We ran r2SCAN+rVV10 on the etch step *Rh + *Br → RhBr(g) (the Rh is an adatom, and takes Br from the terrace) on Rh(111) with 1.0 Br/nm² on the terrace (0.99 nm² cell) (remark: r2SCAN+rVV10's magnetism here may be an artefact) and found that its Rh-Br distance at the transition state (a bond that the reaction forms) is 2.99 Å, its Rh-Br distance at the transition state (a bond that the reaction breaks, shortest of 3) is 2.54 Å, its Rh-Br distance at the transition state (a bond that the reaction breaks, longest of 3) is 4.23 Å and its lower bound on the transition state's imaginary frequency is 44 cm-1.